SiH$_2$I$_2$ on NbSi$_2$(10-12) with Si termination and an Br precoverage of 6.5 per nm², in-plane cell area 1.53 nm² by rev-vdW-DF2 (remark: this method missed its lab check on clean surfaces; the surface itself rearranges; an adsorbate has partly split; an adsorbed state may be short-lived; it may split as it lands; it binds differently on the clean surface) => weakening of adsorption relative to the clean surface (positive if weaker) 1.11 eV